Simulation summary

At the r2SCAN level, the vacancy-Cl pair (VCd–ClTe) in CdTe (charge -1, atom: Cd with 1 Cl at 2.74 Å and 3 Te at 2.82 Å, 2.7 Å from the defect) shows a ground-state partial charge on cadmium from Bader analysis of 0.70 e and a Cd Bader charge variation ΔQ with respect to the perfect lattice of 0.10 e.